DFT results

r2SCAN+rVV10//rev-vdW-DF2 gives CH3 on Si-terminated tetragonal WSi2(112) in the presence of preadsorbed tungsten (18.5 × 10¹⁴ atoms/cm²) (supercell area of 1.24 nm²) (remark: the same calculation in rev-vdW-DF2 missed its lab check on clean surfaces; the layer is metastable) an adsorption energy (negative if bound) of -3.16 eV and a change in adsorption energy from the clean surface (positive if weaker) of -0.29 eV.
PBE0-D3(BJ)/SMD//B3LYP-D4 gives water attack on cluster-modeled SiO2 (Si(OSiH3)(OH)2-OSiH3) with Si-O bond rupture in aqueous solution (microsolvated by 6 additional waters, in pure water, associative channel) (remark: this method missed its lab check; in ωB97M-V/SMD it lies below a neighboring minimum, so is no barrier from that side) a Gibbs energy of the first transition state relative to the separated reactants (Si-O forms and H transfer, 25 °C) of 67.1 kJ/mol and a Gibbs energy of the third transition state relative to the separated reactants (Si-O breaks, 25 °C) of 69.9 kJ/mol.
r2SCAN gives Mo on the Ni site at the (011) twin boundary in MnP-type NiSi (GB solute coverage = 1.51 atoms nm⁻²) a shortest Mo-Si distance of 2.33 Å, a shortest Mo-Ni distance of 2.70 Å, a Bader charge of the Mo solute of 0.14 e and an expansion normal to the boundary, relative to the clean one of 0.06 Å.
HSE06 on r2SCAN geometries predicts that an O atom (bonded to 1 In and 3 Zn; to 1 In and 2 Zn without the defect; 3.93 Å from the defect) at interstitial H (charge +1; as a hydroxyl; nearest metals Zn at 2.2 Å, Zn at 2.3 Å, Zn at 2.5 Å, Zn at 2.7 Å and Zn at 2.7 Å) in amorphous In-Zn-O with In:Zn = 1:3 (remark: such values missed their lab check; a learned potential made the glass) has a quadrupole coupling C_Q of ¹⁷O of 3.72 MHz.
HSE06 gives an O vacancy with added F near the interface of Al2O3 on As-terminated In0.5Ga0.5As(001) (2.8 Å into the amorphous Al2O3 from interface 1, the upper As-terminated (001) face of In0.5Ga0.5As against Al2O3) (remark: one site in one model; not checked against measurements) a binding energy (positive if bound) relative to a free F atom (Fermi level at the VBM of In0.5Ga0.5As) of 6.14 eV, a binding energy (positive if bound) relative to a free F atom (Fermi level at mid-gap of In0.5Ga0.5As) of 5.88 eV and a binding energy (positive if bound) relative to a free F atom (Fermi level at the CBM of In0.5Ga0.5As) of 5.62 eV.
r2SCAN predicts that a free-standing 0.48 nm diameter [001] nanowire of orthorhombic titanium silicide (TiSi) (space group Pnma) (Ti3Si3 per period, 6 atoms in total) (remark: partly reconstructed from the ideal cut; magnetic here, unlike the bulk, perhaps spuriously) has a mean change in bond length on relaxing from the ideal cut of -0.6 %.
ωB97M-V//r2SCAN+rVV10 predicts that the reaction AgBr* → Ag vacancy + AgBr(g) at a top Ag atom (originally bonded to 4 Cl) on (100) AgCl (1.81 nm² supercell) (remark: not checked against measurements; the whole slab distorted, so it may not be the real surface) has a desorption energy of the etch product of 3.13 eV.
RPBE on rescaled r2SCAN geometries gives the Mn-H pair (Mn on Cu's site and interstitial H) in CuAl2 (space group I4/mcm) (θ phase structure, 96-site supercell) (remark: not checked against measurements; the functionals find different magnetic states; only an order of magnitude, with no vibrational entropy) a log10 of the equilibrium pairing constant (the pairs' concentration over the product of the lone atoms', all per host atom, in dilute solution at 100 °C) of 2.8 and a log10 of the equilibrium pairing constant (the pairs' concentration over the product of the lone atoms', all per host atom, in dilute solution at 400 °C) of 2.2.
optB88-vdW//rev-vdW-DF2 predicts that CCHCHCHCCC on the mixed aluminum/ruthenium-terminated RuAl (110) surface (remark: the same calculation in rev-vdW-DF2 missed its lab check) has a formation energy (against CH4(g) and H2(g)) of 8.17 eV.
r2SCAN on HSE06 geometries gives Ge on C's site next to Mg on C's site in C (space group Fd-3m) (charge -1, spin 1/2, about Cs symmetry, nucleus: C with 2 C at 1.44 Å, 1 Mg at 1.81 Å and 1 Ge at 2.01 Å, with the most spin) (remark: in a test radical the isotropic part was over 25% off the all-electron value) an isotropic ¹³C hyperfine coupling a of 160 MHz and an axial ¹³C hyperfine coupling b (A∥ = a + 2b) of 49.1 MHz.
r2SCAN+rVV10 gives the band of the wag of H bonded to Ge and Si (mixed with the torsion of GeH2 bonded to Ge; one mode per cell) at the reacting site after the step Ge2H6(g) → Ge2H5* + H* (at neighbouring atoms of two dimers in one row (bare Si and bare Ge)) on bare Si(001) slab with the (2×1) reconstruction (2.4 nm² surface cell) (remark: not checked against measurements; the product may have lower forms) an infrared intensity (per cell, field normal to the surface) of 0.0 km/mol.
r2SCAN with HSE06 band edges predicts that Ga substituting for Al in cubic indium aluminum phosphide (InAl3P4) (space group P-43m) (ordered structure, atoms exchanged with the bulk elements) (remark: not checked against measurements) has a formation energy with Fermi level in mid gap of 0.49 eV and a most stable charge with Fermi level in mid gap of 0.00 e.